Simulation summary

LiAuGa2Te4 (space group I-4, no. 82); r2SCAN+rVV10; electron density of states mass: 0.12 m_e; effective density of conduction states at 300 K: 1e+18 per cm³; distance to the next conduction band: 1.06 eV; hole mass: 0.56 m_e; hole density of states mass: 0.89 m_e; effective density of valence states at 300 K: 2.1e+19 per cm³
Ba9La3Mg5Nb7O36 (space group Pmm2, no. 25); r2SCAN; electron density of states mass: 2.5 m_e; effective density of conduction states at 300 K: 9.8e+19 per cm³; distance to the next conduction band: 0.08 eV; hole mass: 4.5 m_e; hole density of states mass: 8.1 m_e; effective density of valence states at 300 K: 5.7e+20 per cm³
Rb2CdPaSe4 (space group P2/m, no. 10); r2SCAN+rVV10; electron density of states mass: 10 m_e; effective density of conduction states at 300 K: 8.4e+20 per cm³; distance to the next conduction band of its spin: 0.05 eV; hole density of states mass: 16 m_e; effective density of valence states at 300 K: 1.7e+21 per cm³; distance to the next valence band of its spin: 0.06 eV
FrK2Sb (space group Fm-3m, no. 225); r2SCAN+rVV10; electron density of states mass: 0.14 m_e; effective density of conduction states at 300 K: 1.4e+18 per cm³; distance to the next conduction band: 1.07 eV; hole mass: 1.1 m_e; hole density of states mass: 6.9 m_e; effective density of valence states at 300 K: 4.6e+20 per cm³